{"compound": "C2H2* dissociation to 2 CH* on Rh(111) pre-covered with 23.8 B atoms/nm²", "system": "1.01 nm² cell", "method": "r²SCAN+rVV10//rev-vdW-DF2", "remark": "the same calculation in rev-vdW-DF2 missed its lab check on clean surfaces' barriers; the layer has a lower arrangement that the search missed; the surface itself rearranges; counts from the reactant's rearranged layer; the top may be too high, as its layer is in a higher form than the reactant's; the slab's lower magnetic state isn't used", "transition-state energy relative to the gas-phase reactant [eV]": -2.48}
{"compound": "the gas-phase dissociation tBuNHNH2 → NHtBu + NH2", "system": "parent molecule: tert-butylhydrazine", "method": "ωB97M-V//ωB97X-D3(BJ)", "remark": "not checked against measurements", "dissociation energy at 0 K [eV]": 2.74}
{"compound": "amorphous HfO2 with 6.7 OH per nm²", "system": "reaction PCl3 → PCl2* + Cl*, 1.19 nm² cell, gas at 10 Pa", "method": "transition-state theory on optB88-vdW//r²SCAN+rVV10", "remark": "r2SCAN+rVV10 missed its lab check on sticking probabilities; an unconfirmed saddle; one patch of a glass that a learned potential made; other bonds change too; the product can fall back, so it assumes a further step that takes 1 s; with estimated vibrations", "log10 of the site-normalized net reaction rate in s⁻¹ at 150 °C, with competing channels neglected": 3.7, "log10 of the site-normalized net reaction rate in s⁻¹ at 250 °C, with competing channels neglected": 2.8, "log10 of the site-normalized net reaction rate in s⁻¹ at 350 °C, with competing channels neglected": 1.6, "log10 of the site-normalized net reaction rate in s⁻¹ at 450 °C, with competing channels neglected": -0.3}
{"compound": "oxygen-vacancy–hydrogen complex near the interface of an amorphous Al2O3 film on amorphous In3GaZn2O8", "system": "2.6 Å into the amorphous In3GaZn2O8 from interface 1", "method": "HISS", "remark": "one site in one model; the passivant doesn't stay bonded at the defect; not checked against measurements", "dissociation energy for release of a free H atom, defect charge q = +1 in both initial and final states [eV]": 3.22, "E_bind of H (isolated-atom reference, positive = stable against loss of the atom), E_F at the amorphous In3GaZn2O8 CBM [eV]": 2.65}